Simulation summary

formula & symmetry & case & method & result \\
\hline
NaCs$_2$SbCl$_6$ double perovskite & - & - & r2SCAN+rVV10 & D$_{calc}$ 3.41 g cm⁻³; energy relative to competing phases -4 meV per atom; cohesive energy E$_{c}$ 3.19 eV/atom \\
Ni2ZnP & Pnma & (210) surface, no spin & r²SCAN & WF 5.0 eV \\
Ba5SiO4Br6 & C2/c & - & r2SCAN+rVV10 & formation energy from the elements -2.9 eV/atom \\
YNi$_{4}$Si & Cmmm, no. 65 & (131) surface, ISPIN = 1 & r²SCAN & surface energy per unit area 2.0 J/m2 \\